DFT results

compound & symmetry & system & theory & remark & result & lab value \\
\hline
rhombohedral Al4HfZrC5 & R3m & point defect P_{C} (site 4 of 5), 1 out of 15 & rev-vdW-DF2 & - & near-Fermi-level density of states (DOS, window half-width ≈ 0.4 eV) 0.122 states/eV per atom & - \\
trigonal HgMgS2 & P3m1 & - & HSEsol & - & theoretical width of the largest electronic gap close to EF 1.658 eV; theoretical E_LUMO − E_HOMO 1.658 eV & - \\
CdNiO2 & R-3m & neutral Ni vacancy, 28-atom cell & PBE & - & near-Fermi-level density of states (DOS, window half-width ≈ 0.4 eV) 0.346 states/eV per atom; spin polarization around the Fermi energy 45.66 %; total spin moment per cell 10.06 Bohr magnetons; maximum site-projected spin moment 1.299 Bohr magnetons & - \\
orthorhombic Al8Sb3As3Bi2 & Fmm2 & - & PBE & - & theoretical band gap Eg 0.49 eV & - \\
SnGe & R-3m & (0001) surface, 7.2 Å film, hydrogen-capped & r²SCAN & - & ionisation energy 4.79 eV & - \\
rock-salt cadmium oxide & - & (110) surface plane, 10.1 Å thin film & PBE & - & γ_surf 1.15 J/m² & CdO (Fm-3m): mean surface energy = 0.5 J/m² (rough surface enthalpy from heat of dissolution of powder, heat of solution calorimetry) \\
hexagonal TaVN2 & P-6m2 & (11-20) surface plane, 8.5 Å thin film & MACE-MPA-0 (machine-learned potential) & - & γ_surf 1.97 J/m² & - \\
tetragonal Ge2SiC & P-4m2 & - & WC & - & near-Fermi-level density of states (DOS, window half-width ≈ 0.4 eV) 0.075 states/eV per atom & - \\
hexagonal hafnium carbide & P63mc & point defect Va_{Hf}⁰ (site 1 of 2), 32-atom supercell, C-rich conditions & PBE & - & formation energy 7.81 eV & - \\
hexagonal Ti2Co3Ga & P63/mmc & - & PBE & - & formation energy per atom -0.39 eV per atom & - \\
Ga2TeS & - & nanosheet & LDA & doubtful & ionisation energy 5.75 eV & - \\
zabuyelite (Li2CO3) & C2/c & (001) surface, 11.5 Å film & PBE0@PBE & - & EA 0.40 eV & - \\